| compound | space group | system | functional | remark | formation energy E_f [eV] |
|---|---|---|---|---|---|
| Sc6Ru5Ge | Immm, no. 71 | neutral Ge-on-Ru antisite (site 3 of 3), 24-atom cell, from the pure elements | TM | doubtful: it includes the strain energy of another functional's geometry | -1.10 |
| Nb6O | C2/m, no. 12 | neutral Nb monovacancy (site 2 of 2), 28-atom cell, Nb-rich | hybrid DFT (HSE06) | doubtful: it includes the strain energy of another functional's geometry | 3.54 |